{"compound": "As₂Na₂Pd", "space_group": "Cmcm, No. 63", "method": "DFT (PBE)", "remark": "without LO-TO splitting", "highest zone-center phonon [cm-1]": 274}
{"compound": "GaIn₃Se₄", "space_group": "P2₁/m, No. 11", "method": "PET-OMat-S+D3(BJ) (machine-learned potential)", "remark": "without LO-TO splitting", "highest zone-center phonon [cm-1]": 251}
{"compound": "CHfNTi", "space_group": "P4/mmm, No. 123", "method": "PET-MAD-S 1.6 (machine-learned potential)", "remark": "without LO-TO splitting", "highest zone-center phonon [cm-1]": 579}
{"compound": "Ni3AuIn2", "space_group": "I4mm", "method": "MACE-MPA-0 (machine-learned potential)", "remark": "without LO-TO splitting", "highest zone-center phonon [cm-1]": 204}
{"compound": "AuPZr₄", "space_group": "P4/mcc, No. 124", "method": "PET-OMAD-S (machine-learned potential)", "remark": "without LO-TO splitting", "highest zone-center phonon [cm-1]": 309}
{"compound": "AlAs₅Ga₄", "space_group": "I4̄, No. 82", "method": "DFT (PBEsol)", "remark": "without LO-TO splitting", "highest zone-center phonon [cm-1]": 345}
{"compound": "HgPb₃SeTe₃", "space_group": "Amm2, No. 38", "method": "MACE-MPA-0 (machine-learned potential)", "remark": "without LO-TO splitting", "highest zone-center phonon [cm-1]": 125}
{"compound": "CoCu₂", "space_group": "C2/m, No. 12", "method": "MEAM (force field)", "remark": "without LO-TO splitting", "highest zone-center phonon [cm-1]": 234}